{"compound": "a-Ga-Zn-O (cation ratio Ga:Zn = 1:5)", "system": "O atom (neighbours Zn at 1.89 Å (which has 2 O), Zn at 2.00 Å (4 O), Zn at 2.02 Å (4 O), Zn at 2.04 Å (4 O); 3.28 Å from the defect) at an O vacancy holding one H (charge 0; as H on metal; the missing O was bonded to 4 Zn; nearest metals Zn at 1.9 Å, Zn at 2.0 Å, Zn at 2.1 Å, Zn at 2.4 Å and Zn at 3.6 Å)", "method": "r²SCAN", "remark": "not checked against measurements; a learned potential made the glass; this form is never the stable one in HSE06", "¹⁷O isotropic hyperfine coupling constant [MHz]": -39.0, "oxygen-17 principal hyperfine parameter A of smallest magnitude [MHz]": -29.7, "¹⁷O hyperfine tensor eigenvalue of second-largest magnitude [MHz]": -29.8, "largest-magnitude principal value of the ¹⁷O hyperfine tensor [MHz]": -57.5}
{"compound": "a-In-Zn-O (cation ratio In:Zn = 5:1)", "system": "O atom (neighbours In at 2.10 Å (which has 5 O), In at 2.13 Å (6 O), In at 2.25 Å (6 O), In at 2.42 Å (5 O); 3.06 Å from the defect) at an O vacancy with one H 3.6 Å away (charge 0; as H on metal; the missing O was bonded to 4 In; the metals nearest to the vacant site are In at 2.0 Å, In at 2.2 Å, In at 2.4 Å, In at 2.5 Å and In at 3.5 Å)", "method": "r²SCAN", "remark": "not checked against measurements; a learned potential made the glass; it may ionize in a larger cell; this form is never the stable one in HSE06", "¹⁷O isotropic hyperfine coupling constant [MHz]": -43.4, "oxygen-17 principal hyperfine parameter A of smallest magnitude [MHz]": -36.4, "¹⁷O hyperfine tensor eigenvalue of second-largest magnitude [MHz]": -36.7, "largest-magnitude principal value of the ¹⁷O hyperfine tensor [MHz]": -57.1}
{"compound": "InGaZnO4 (amorphous, quench rate = 270 K/ps)", "system": "O atom (neighbours Zn at 2.03 Å (which has 5 O), In at 2.09 Å (4 O), Zn at 2.20 Å (5 O), In at 2.21 Å (6 O); 3.37 Å from the defect) at an O vacancy holding one H (charge 0; as H on metal; the missing O was bonded to 1 In, 1 Ga and 2 Zn; nearest metals Ga at 1.8 Å, Zn at 1.9 Å, Zn at 2.2 Å, In at 2.4 Å and Zn at 3.4 Å)", "method": "HSE06 on r2SCAN geometries", "remark": "not checked against measurements; a learned potential made the glass; it may ionize in a larger cell; this form is never the stable one in HSE06", "¹⁷O isotropic hyperfine coupling constant [MHz]": -36.1, "oxygen-17 principal hyperfine parameter A of smallest magnitude [MHz]": -26.4, "¹⁷O hyperfine tensor eigenvalue of second-largest magnitude [MHz]": -26.6, "largest-magnitude principal value of the ¹⁷O hyperfine tensor [MHz]": -55.3}
{"compound": "a-In-Ga-O (cation ratio In:Ga = 3:1)", "system": "O atom (neighbours In at 2.03 Å (which has 4 O), In at 2.18 Å (5 O), In at 2.20 Å (5 O); 2.93 Å from the defect) at an O vacancy (charge +1; the missing O was bonded to 2 In and 1 Ga; nearest metals Ga at 1.7 Å, In at 2.3 Å, In at 2.4 Å, In at 3.1 Å and Ga at 3.5 Å)", "method": "HSE06 on r2SCAN geometries", "remark": "not checked against measurements; a learned potential made the glass; this form is never the stable one in HSE06", "¹⁷O isotropic hyperfine coupling constant [MHz]": -36.5, "oxygen-17 principal hyperfine parameter A of smallest magnitude [MHz]": -25.4, "¹⁷O hyperfine tensor eigenvalue of second-largest magnitude [MHz]": -26.3, "largest-magnitude principal value of the ¹⁷O hyperfine tensor [MHz]": -57.7}
{"compound": "a-In–Ga–Zn–O with cation ratio In:Ga:Zn = 2:3:1", "system": "O atom (neighbours Ga at 1.86 Å (which has 4 O), In at 2.10 Å (4 O), In at 2.27 Å (6 O); 3.09 Å from the defect) at an O vacancy with one H 3.0 Å away (charge 0; as H on metal; the missing O was bonded to 2 In, 1 Ga and 1 Zn; the metals nearest to the vacant site are In at 1.9 Å, In at 2.0 Å, In at 2.6 Å, In at 2.9 Å and In at 3.4 Å)", "method": "HSE06 on r2SCAN geometries", "remark": "not checked against measurements; a learned potential made the glass; the structure isn't a minimum in HSE06; this form is never the stable one in HSE06", "¹⁷O isotropic hyperfine coupling constant [MHz]": -75.0, "oxygen-17 principal hyperfine parameter A of smallest magnitude [MHz]": -58.0, "¹⁷O hyperfine tensor eigenvalue of second-largest magnitude [MHz]": -58.0, "largest-magnitude principal value of the ¹⁷O hyperfine tensor [MHz]": -109}
{"compound": "a-Ga-Zn-O (cation ratio Ga:Zn = 2:1)", "system": "O atom (neighbours Ga at 1.83 Å (which has 3 O), Zn at 1.90 Å (3 O), Zn at 1.92 Å (4 O); 2.26 Å from the defect) at an O vacancy holding one H (charge 0; as H on metal; the missing O was bonded to 2 Ga and 1 Zn; nearest metals Ga at 1.7 Å, Ga at 1.9 Å, Zn at 2.0 Å, Zn at 3.1 Å and Ga at 3.3 Å)", "method": "HSE06 on r2SCAN geometries", "remark": "not checked against measurements; a learned potential made the glass; it may ionize in a larger cell; this form is never the stable one in HSE06", "¹⁷O isotropic hyperfine coupling constant [MHz]": -29.7, "oxygen-17 principal hyperfine parameter A of smallest magnitude [MHz]": -20.6, "¹⁷O hyperfine tensor eigenvalue of second-largest magnitude [MHz]": -21.1, "largest-magnitude principal value of the ¹⁷O hyperfine tensor [MHz]": -47.3}
{"compound": "a-In-Ga-O (cation ratio In:Ga = 1:5)", "system": "O atom (neighbours Ga at 1.78 Å (which has 3 O), In at 2.05 Å (5 O), In at 2.14 Å (6 O); 3.09 Å from the defect) at an O vacancy (charge +1; the missing O was bonded to 3 Ga; nearest metals Ga at 1.9 Å, Ga at 2.0 Å, Ga at 2.4 Å, Ga at 2.9 Å and In at 3.7 Å)", "method": "r²SCAN", "remark": "not checked against measurements; a learned potential made the glass; this form is never the stable one in HSE06", "¹⁷O isotropic hyperfine coupling constant [MHz]": -25.9, "oxygen-17 principal hyperfine parameter A of smallest magnitude [MHz]": -16.8, "¹⁷O hyperfine tensor eigenvalue of second-largest magnitude [MHz]": -17.2, "largest-magnitude principal value of the ¹⁷O hyperfine tensor [MHz]": -43.6}
{"compound": "a-In–Ga–Zn–O with cation ratio In:Ga:Zn = 4:1:1", "system": "O atom (neighbours Zn at 1.95 Å (which has 4 O), Zn at 1.99 Å (5 O), Zn at 2.13 Å (4 O), In at 2.14 Å (3 O); 3.32 Å from the defect) at an O vacancy with one H 4.2 Å away (charge 0; as H on metal; the missing O was bonded to 1 In and 2 Ga; the metals nearest to the vacant site are In at 1.9 Å, Zn at 2.0 Å, In at 2.4 Å, In at 2.5 Å and Ga at 3.4 Å)", "method": "HSE06 on r2SCAN geometries", "remark": "not checked against measurements; a learned potential made the glass; the structure isn't a minimum in HSE06; this form is never the stable one in HSE06", "¹⁷O isotropic hyperfine coupling constant [MHz]": -31.9, "oxygen-17 principal hyperfine parameter A of smallest magnitude [MHz]": -20.6, "¹⁷O hyperfine tensor eigenvalue of second-largest magnitude [MHz]": -20.9, "largest-magnitude principal value of the ¹⁷O hyperfine tensor [MHz]": -54.2}
{"compound": "a-In–Ga–Zn–O with cation ratio In:Ga:Zn = 1:1:2", "system": "O atom (neighbours Zn at 1.96 Å (which has 3 O), Zn at 2.02 Å (4 O), In at 2.19 Å (6 O), Ga at 2.23 Å (6 O), In at 2.37 Å (4 O); 3.15 Å from the defect) at an O vacancy with one H 3.1 Å away (charge 0; as H on metal; the missing O was bonded to 2 Ga and 1 Zn; the metals nearest to the vacant site are In at 1.9 Å, Zn at 2.2 Å, Ga at 2.7 Å, In at 3.0 Å and Ga at 3.1 Å)", "method": "LAK on r2SCAN geometries", "remark": "not checked against measurements; a learned potential made the glass; it may ionize in a larger cell; this form is never the stable one in HSE06", "¹⁷O isotropic hyperfine coupling constant [MHz]": -102, "oxygen-17 principal hyperfine parameter A of smallest magnitude [MHz]": -86.0, "¹⁷O hyperfine tensor eigenvalue of second-largest magnitude [MHz]": -86.0, "largest-magnitude principal value of the ¹⁷O hyperfine tensor [MHz]": -134}
{"compound": "amorphous In-Zn oxide (In:Zn = 2:1)", "system": "O atom (neighbours Zn at 2.09 Å (which has 5 O), Zn at 2.14 Å (5 O), In at 2.22 Å (6 O), In at 2.25 Å (5 O); 2.76 Å from the defect) at an O vacancy with one H 3.6 Å away (charge 0; as H on metal; the missing O was bonded to 3 In; the metals nearest to the vacant site are In at 2.0 Å, In at 2.0 Å, In at 2.7 Å, In at 3.4 Å and In at 3.5 Å)", "method": "r²SCAN", "remark": "not checked against measurements; a learned potential made the glass; it may ionize in a larger cell; this form is never the stable one in HSE06", "¹⁷O isotropic hyperfine coupling constant [MHz]": -39.2, "oxygen-17 principal hyperfine parameter A of smallest magnitude [MHz]": -29.5, "¹⁷O hyperfine tensor eigenvalue of second-largest magnitude [MHz]": -30.0, "largest-magnitude principal value of the ¹⁷O hyperfine tensor [MHz]": -58.1}
{"compound": "amorphous Ga-Zn oxide (Ga:Zn = 1:2)", "system": "O atom (neighbours Ga at 1.95 Å (which has 3 O), Zn at 1.97 Å (4 O), Zn at 1.99 Å (4 O), Zn at 2.03 Å (3 O); 2.3 Å from the defect) at an O vacancy with one H 2.1 Å away (charge 0; as H on metal; the missing O was bonded to 1 Ga and 3 Zn; the metals nearest to the vacant site are Ga at 1.7 Å, Zn at 2.1 Å, Zn at 2.4 Å, Zn at 2.4 Å and Zn at 3.3 Å)", "method": "r²SCAN", "remark": "not checked against measurements; a learned potential made the glass; it may ionize in a larger cell; this form is never the stable one in HSE06", "¹⁷O isotropic hyperfine coupling constant [MHz]": -99.0, "oxygen-17 principal hyperfine parameter A of smallest magnitude [MHz]": -90.0, "¹⁷O hyperfine tensor eigenvalue of second-largest magnitude [MHz]": -90.0, "largest-magnitude principal value of the ¹⁷O hyperfine tensor [MHz]": -118}
{"compound": "a-In–Ga–Zn–O with cation ratio In:Ga:Zn = 2:1:3", "system": "O atom (neighbours Zn at 2.00 Å (which has 4 O), In at 2.07 Å (4 O), In at 2.28 Å (6 O), In at 2.37 Å (5 O); 3.18 Å from the defect) at an O vacancy with one H 2.9 Å away (charge 0; as H on metal; the missing O was bonded to 3 In; the metals nearest to the vacant site are In at 2.1 Å, In at 2.5 Å, In at 2.6 Å, Ga at 2.7 Å and Ga at 3.1 Å)", "method": "LAK on r2SCAN geometries", "remark": "not checked against measurements; a learned potential made the glass; the structure isn't a minimum in HSE06; it may ionize in a larger cell; this form is never the stable one in HSE06", "¹⁷O isotropic hyperfine coupling constant [MHz]": -75.3, "oxygen-17 principal hyperfine parameter A of smallest magnitude [MHz]": -66.3, "¹⁷O hyperfine tensor eigenvalue of second-largest magnitude [MHz]": -66.4, "largest-magnitude principal value of the ¹⁷O hyperfine tensor [MHz]": -93.2}
{"compound": "Ga2O3 in the amorphous state", "system": "O atom (neighbours Ga at 1.88 Å (which has 4 O), Ga at 1.89 Å (4 O), Ga at 2.09 Å (4 O); 2.35 Å from the defect) at an O vacancy with one H 2.5 Å away (charge 0; as H on metal; the missing O was bonded to 3 Ga; the metals nearest to the vacant site are Ga at 1.8 Å, Ga at 1.8 Å, Ga at 2.5 Å, Ga at 3.1 Å and Ga at 3.4 Å)", "method": "HSE06 on r2SCAN geometries", "remark": "not checked against measurements; a learned potential made the glass; this form is never the stable one in HSE06", "¹⁷O isotropic hyperfine coupling constant [MHz]": -83.0, "oxygen-17 principal hyperfine parameter A of smallest magnitude [MHz]": -73.0, "¹⁷O hyperfine tensor eigenvalue of second-largest magnitude [MHz]": -74.0, "largest-magnitude principal value of the ¹⁷O hyperfine tensor [MHz]": -102}
{"compound": "amorphous In2O3", "system": "O atom (neighbours In at 2.14 Å (which has 5 O), In at 2.21 Å (6 O), In at 2.37 Å (6 O), In at 2.46 Å (5 O), In at 2.65 Å (4 O); 2.51 Å from the defect) at an O vacancy holding one H (charge 0; as H on metal; the missing O was bonded to 4 In; nearest metals In at 2.4 Å, In at 2.5 Å, In at 2.5 Å, In at 2.5 Å and In at 2.6 Å)", "method": "LAK on r2SCAN geometries", "remark": "not checked against measurements; a learned potential made the glass; it may ionize in a larger cell; this form is never the stable one in HSE06", "¹⁷O isotropic hyperfine coupling constant [MHz]": -61.7, "oxygen-17 principal hyperfine parameter A of smallest magnitude [MHz]": -46.4, "¹⁷O hyperfine tensor eigenvalue of second-largest magnitude [MHz]": -46.5, "largest-magnitude principal value of the ¹⁷O hyperfine tensor [MHz]": -92.2}
{"compound": "amorphous In-Ga-Zn oxide (In:Ga:Zn = 3:1:1)", "system": "O atom (neighbours In at 2.12 Å (which has 4 O), In at 2.21 Å (6 O), In at 2.26 Å (5 O), In at 2.27 Å (6 O); 2.71 Å from the defect) at an O vacancy holding one H (charge 0; as H on metal; the missing O was bonded to 3 In; nearest metals In at 2.0 Å, In at 2.1 Å, In at 2.1 Å, Ga at 3.5 Å and In at 3.8 Å)", "method": "HSE06 on r2SCAN geometries", "remark": "not checked against measurements; a learned potential made the glass; it may ionize in a larger cell; this form is never the stable one in HSE06", "¹⁷O isotropic hyperfine coupling constant [MHz]": -65.6, "oxygen-17 principal hyperfine parameter A of smallest magnitude [MHz]": -55.6, "¹⁷O hyperfine tensor eigenvalue of second-largest magnitude [MHz]": -55.9, "largest-magnitude principal value of the ¹⁷O hyperfine tensor [MHz]": -85.3}